Calculated properties

1. ligand-dissociation step Rh(CH3C(O)CHC(CH2)O)* ⟶ Rh* + CH3C(O)CHC(CH2)O* at the Rh(100) surface: harmonic transition-state theory on RPBE//rev-vdW-DF2 (remark: the barrier may be too low, as DFT didn't follow the whole path; an earlier saddle may be higher) log10 k_fwd (s⁻¹) at 200 °C 1.2, log10 k_fwd (s⁻¹) at 300 °C 3.2, log10 k_fwd (s⁻¹) at 400 °C 4.6, log10 of the reverse rate coefficient in s⁻¹ per surface site at 300 °C, for unit coverages of the reacting species 5.5
2. O vacancy near the interface of orthorhombic HfO2(100) on amorphous SiO2, 3.0 Å into the orthorhombic HfO2 from interface 1, total charge 0, reaction: among the atoms of the O vacancy + H2, a step that breaks Hf-H and forms Hf-H and Hf-H: RPBE (remark: one path at one site in one model; the start was held apart, and is no minimum; not checked against measurements) reaction energy, ΔE -0.44 eV
3. OH⁻-induced splitting of TaO(OH)2-OTaO(OH)2 (Ta2O5 model cluster) at its Ta–O bond under aqueous conditions, microsolvated by 3 additional H2O, c(etchant) = 1 mol/L, bond hydrolysis: LC-ωPBE-D3(BJ)/SMD//B3LYP-D4 (remark: this method missed its lab check; the change with temperature is unreliable; the metal has fewer neighbors than in many solids, so may react far more easily than its film; the metal may hold too few waters; ωB97M-V's barriers on metals are below measured ones; forms with a further bridge, which can be much lower, were left out) log10 of the per-bond transition state theory rate in s⁻¹ at 80 °C in 1 M etchant 4.9
4. clean a-HfO2, etch step *HfF + HF(g) → *HfF-F + H (on 1 O), where F is shared with Hf (HF splitting its H-F bond; once the site has reacted with 1 HF), 1.19 nm² slab cell: rev-vdW-DF2//r2SCAN+rVV10 (remark: not checked against measurements; one patch of a glass that a learned potential made) binding energy of the reactant on the surface before reaction (negative if bound) -0.49 eV, reaction energy from the separated reactants to the product -0.30 eV
5. Si monomer on Ru(10-10): RPBE (remark: not checked against measurements; the program warned about an electronic state; the slab's magnetism may be an artefact) atomic adsorption energy with respect to the isolated atom (negative means binding) -5.676 eV
6. Si(110) with a monolayer of F (one on each outermost Si atom), etch step F2(g) → F (on the site's own Si and its neighbour Si) + F (on the site's own Si), with the surface's Si-Si parted (the first reaction of F2 near the Si-Si back bond of (*Si)(*SiF)SiF2; once the site has reacted with 1 F2), A_cell = 1.25 nm²: HSE06-D3(BJ)//r2SCAN+rVV10 (remark: r2SCAN+rVV10 missed its lab check on barriers; another bond may react more easily) reaction barrier measured from the adsorbed initial state 0.19 eV, ΔE‡ measured from the separated reactants 0.14 eV, Ea,rev 7.06 eV, overall barrier height (largest energy of any state relative to any preceding state) 0.19 eV
7. AuAl2 in Fm-3m, free-standing (110) slab, 2.97 nm thick,, 14-layer slab at 300 K, current in the [001] direction: r²SCAN (remark: not checked against measurements) Sharvin conductance per unit width with EF shifted by -0.2 eV 23.6 G₀/nm, Sharvin conductance per unit width with EF shifted by -0.1 eV 23.7 G₀/nm, Sharvin conductance per unit width with EF shifted by +0.1 eV 22.2 G₀/nm, Sharvin conductance per unit width with EF shifted by +0.2 eV 21.4 G₀/nm
8. gaseous NEt3, name: triethylamine: G0W0@ωB97X-D3(BJ)//ωB97X-D3(BJ) ionization energy of occupied level 1, counted from the highest, degenerate levels grouped 8.2 eV, ionization energy of occupied level 2, counted from the highest, degenerate levels grouped 11.9 eV, ionization energy of occupied level 3, counted from the highest, degenerate levels grouped 12.2 eV, ionization energy of occupied level 4, counted from the highest, degenerate levels grouped 12.5 eV, ionization energy of occupied level 5, counted from the highest, degenerate levels grouped 13.0 eV, ionization energy of occupied level 6, counted from the highest, degenerate levels grouped 13.4 eV